Calculations on Ti2PdC (R-3m) with r2SCAN yield a C_abs/V of a small sphere in water (400–700 nm) of 13 μm²/μm³ and a C_abs/V of a small sphere in water (700–1350 nm) of 6.2 μm²/μm³.